Simulation summary

With LAK on r²SCAN geometries, we obtain for a Ga atom (bonded to 4 O at 1.83 to 1.84 Å) in amorphous In-Ga-Zn oxide (In:Ga:Zn = 1:2:1) (defect-free, quenched sample 8) (remark: such values missed their lab check; a learned potential made the glass; the sign means little, as η is near 1) a C_Q (e²qQ/h) of ⁷¹Ga of -3.3 MHz.

Calculations on a Ga atom (bonded to 4 O; 3.13 Å from the defect) at an O vacancy (charge 0; the missing O was bonded to 3 Ga; nearest metals Ga at 1.4 Å, Ga at 1.7 Å, Ga at 2.1 Å, Ga at 3.1 Å and Ga at 3.6 Å) in amorphous In-Ga oxide (In:Ga = 1:5) with HSE06 on r²SCAN geometries (remark: such values missed their lab check; a learned potential made the glass) yield a C_Q (e²qQ/h) of ⁷¹Ga of -16.4 MHz.

Calculations on a Ga atom (bonded to 4 O at 1.85 to 1.90 Å) in amorphous In-Ga-Zn oxide (In:Ga:Zn = 1:4:1) (defect-free, quenched sample 5) with r²SCAN with semicore states (remark: such values missed their lab check; a learned potential made the glass; the sign means little, as η is near 1) yield a C_Q (e²qQ/h) of ⁷¹Ga of 14.5 MHz.

Calculations on a Ga atom (bonded to 5 O; 3.62 Å from the defect) at an O vacancy with one H 3.0 Å away (charge -1; as H on metal; the missing O was bonded to 3 Ga; the metals nearest to the vacant site are Ga at 1.0 Å, Ga at 1.8 Å, Ga at 2.5 Å, Ga at 3.0 Å and Ga at 3.2 Å) in Ga₂O₃ (amorphous) with HSE06 on r²SCAN geometries (remark: such values missed their lab check; a learned potential made the glass; metals trap two of the electrons; includes a lasting rearrangement of the glass; the sign means little, as η is near 1) yield a C_Q (e²qQ/h) of ⁷¹Ga of 13.0 MHz.

Calculations on a Ga atom (bonded to 4 O; 2.07 Å from the defect) at an O vacancy holding one H (charge +1; as H on metal; the missing O was bonded to 2 Ga and 1 Zn; nearest metals Ga at 1.5 Å, Ga at 2.1 Å, Zn at 2.3 Å, Ga at 3.3 Å and Ga at 3.4 Å) in Ga-Zn-O in the amorphous phase (Ga:Zn at. ratio 1:1) with r2SCAN meta-GGA (remark: such values missed their lab check; a learned potential made the glass) yield a C_Q (e²qQ/h) of ⁷¹Ga of 20.1 MHz and a quadrupole asymmetry parameter η of 0.87.

With r2SCAN meta-GGA, we obtain for a Ga atom (bonded to 4 O; 3.91 Å from the defect) at interstitial H (charge +1; as a hydroxyl; nearest metals Ga at 2.4 Å, Zn at 2.6 Å, Zn at 2.6 Å, Ga at 2.8 Å and Zn at 3.1 Å) in amorphous In-Ga-Zn oxide (In:Ga:Zn = 1:3:6) (remark: such values missed their lab check; a learned potential made the glass) a C_Q (e²qQ/h) of ⁷¹Ga of -13.3 MHz and a quadrupole asymmetry parameter η of 0.47.

With HSE06 on r²SCAN geometries, we obtain for a Ga atom (bonded to 4 O; 3.28 Å from the defect) at an O vacancy (charge +2; the missing O was bonded to 3 Ga; nearest metals Ga at 1.8 Å, Ga at 1.9 Å, Ga at 2.6 Å, Ga at 3.2 Å and Ga at 3.3 Å) in amorphous Ga-Zn oxide (Ga:Zn = 5:1) (remark: such values missed their lab check; a learned potential made the glass; includes a lasting rearrangement of the glass; the sign means little, as η is near 1) a C_Q (e²qQ/h) of ⁷¹Ga of 15.2 MHz.

With HSE06 on r²SCAN geometries, we obtain for a Ga atom (bonded to 4 O; 3.77 Å from the defect) at an O vacancy (charge +2; the missing O was bonded to 2 Ga and 1 Zn; nearest metals Zn at 1.9 Å, Ga at 2.5 Å, Ga at 2.8 Å, Ga at 2.8 Å and Ga at 3.2 Å) in Ga-Zn-O in the amorphous phase (Ga:Zn at. ratio 2:1) (remark: such values missed their lab check; a learned potential made the glass) a C_Q (e²qQ/h) of ⁷¹Ga of 11.7 MHz.

Calculations on a Ga atom (bonded to 5 O; 2.72 Å from the defect) at an O vacancy holding two H (charge +2; as one H on metal and a hydroxyl; the missing O was bonded to 2 In and 1 Ga; nearest metals Ga at 1.8 Å, In at 2.3 Å, In at 2.9 Å, In at 3.7 Å and Ga at 3.7 Å) in In-Ga-O in the amorphous phase (In:Ga at. ratio 1:1) with r2SCAN meta-GGA (remark: such values missed their lab check; a learned potential made the glass) yield a C_Q (e²qQ/h) of ⁷¹Ga of -22.5 MHz and a quadrupole asymmetry parameter η of 0.89.

Calculations on a Ga atom (bonded to 4 O; 1.93 Å from the defect) at an O vacancy with one H 4.3 Å away (charge +1; as H on metal; the missing O was bonded to 2 In and 1 Ga; the metals nearest to the vacant site are Ga at 1.9 Å, In at 2.4 Å, In at 2.9 Å, Zn at 3.3 Å and Zn at 4.0 Å) in low-density a-InGaZnO₄ model with ρ = 4.75 g·cm⁻³ with r2SCAN meta-GGA (remark: such values missed their lab check; a learned potential made the glass) yield a C_Q (e²qQ/h) of ⁷¹Ga of 20.5 MHz and a quadrupole asymmetry parameter η of 0.36.

With r²SCAN with semicore states, we obtain for a Ga atom (bonded to 4 O at 1.80 to 1.92 Å) in In-Ga-O in the amorphous phase (In:Ga at. ratio 1:2) (quenched structure 4, no defects) (remark: such values missed their lab check; a learned potential made the glass) a C_Q (e²qQ/h) of ⁷¹Ga of -33.5 MHz.

Calculations on a Ga atom (bonded to 4 O; 2.64 Å from the defect) at interstitial H (charge -1; as a hydroxyl; nearest metals Ga at 2.6 Å, Ga at 2.6 Å, In at 2.6 Å, Ga at 2.6 Å and In at 2.7 Å) in amorphous In-Ga-Zn oxide (In:Ga:Zn = 3:2:1) with LAK on r²SCAN geometries (remark: such values missed their lab check; a learned potential made the glass; it may ionize in a larger cell; metals trap two of the electrons, and in HSE06 such forms are almost never as stable as charge +1) yield a C_Q (e²qQ/h) of ⁷¹Ga of -23.3 MHz.

With HSE06 on r²SCAN geometries, we obtain for a Ga atom (bonded to 5 O; 2.82 Å from the defect) at an O vacancy with one H 2.9 Å away (charge -1; as H on metal; the missing O was bonded to 1 In and 2 Ga; the metals nearest to the vacant site are Ga at 1.4 Å, Ga at 1.6 Å, In at 2.2 Å, Ga at 2.8 Å and Ga at 3.5 Å) in amorphous In-Ga-Zn-O (In:Ga:Zn = 2:3:1) (remark: such values missed their lab check; a learned potential made the glass; metals trap two of the electrons, and in HSE06 such forms are almost never as stable as charge +1) a C_Q (e²qQ/h) of ⁷¹Ga of -16.6 MHz.

With HSE06 on r²SCAN geometries, we obtain for a Ga atom (bonded to 5 O; 3.93 Å from the defect) at an O vacancy holding two H (charge 0; as two H on metals; the missing O was bonded to 4 In; nearest metals In at 2.2 Å, In at 2.3 Å, In at 2.4 Å, In at 2.8 Å and Zn at 3.0 Å) in amorphous In-Ga-Zn-O (In:Ga:Zn = 2:1:3) (remark: such values missed their lab check; a learned potential made the glass) a C_Q (e²qQ/h) of ⁷¹Ga of -6.1 MHz.

With HSE06 on r²SCAN geometries, we obtain for a Ga atom (with a share of the trapped electrons; neighbours O at 1.88, 1.94, 1.96 and 2.11 Å; nearest metal Ga at 2.56 Å; 1.87 Å from the defect) at an O vacancy holding one H (charge -1; as H on metal; the missing O was bonded to 3 Ga; nearest metals Ga at 1.5 Å, Ga at 1.9 Å, Ga at 2.0 Å, Zn at 2.5 Å and Zn at 3.4 Å) in amorphous Ga-Zn oxide (Ga:Zn = 1:2) (remark: such values missed their lab check; a learned potential made the glass; it may ionize in a larger cell; metals trap two of the electrons, and in HSE06 such forms are almost never as stable as charge +1) a C_Q (e²qQ/h) of ⁷¹Ga of -14.7 MHz and a quadrupole asymmetry parameter η of 0.84.

With r2SCAN meta-GGA, we obtain for a Ga atom (bonded to 4 O; 2.60 Å from the defect) at interstitial H (charge -1; as H on metal; nearest metals Zn at 1.7 Å, Zn at 1.7 Å, Ga at 2.6 Å, Ga at 3.0 Å and Zn at 3.6 Å) in amorphous In-Ga-Zn-O (In:Ga:Zn = 1:3:2) (remark: such values missed their lab check; a learned potential made the glass; usually not the lowest form at this charge) a C_Q (e²qQ/h) of ⁷¹Ga of 6.8 MHz and a quadrupole asymmetry parameter η of 0.76.

Calculations on a Ga atom (bonded to 4 O; 3.23 Å from the defect) at an O vacancy with one H 2.6 Å away (charge -1; as H on metal; the missing O was bonded to 2 In and 1 Ga; the metals nearest to the vacant site are In at 1.4 Å, In at 1.9 Å, Ga at 2.2 Å, In at 3.4 Å and In at 3.4 Å) in In-Ga-O in the amorphous phase (In:Ga at. ratio 2:1) with HSE06 on r²SCAN geometries (remark: such values missed their lab check; a learned potential made the glass; metals trap two of the electrons, and in HSE06 such forms are almost never as stable as charge +1) yield a C_Q (e²qQ/h) of ⁷¹Ga of 22.9 MHz.

Calculations on a Ga atom (neighbours O at 1.85, 1.85, 2.03 and 2.12 Å; H at 1.66 Å; nearest metal In at 3.04 Å; 1.66 Å from the defect) at an O vacancy holding two H (charge +2; as one H on metal and a hydroxyl; the missing O was bonded to 3 In and 1 Ga; nearest metals Ga at 1.8 Å, In at 2.2 Å, In at 2.5 Å, In at 2.8 Å and In at 3.6 Å) in amorphous In-Ga-Zn-O (In:Ga:Zn = 10:1:1) with LAK on r²SCAN geometries (remark: such values missed their lab check; a learned potential made the glass; includes a lasting rearrangement of the glass) yield a C_Q (e²qQ/h) of ⁷¹Ga of 16.3 MHz and a quadrupole asymmetry parameter η of 0.64.